DFT results

We ran DFT-r2SCAN on Sn4S6TeSe in Pm (remark: doubtful: it includes the strain energy of another functional's geometry) and found that its energy of mixing from Sn2S3Se and Sn2S3Te in the P21/m structure is -0.553 meV/atom.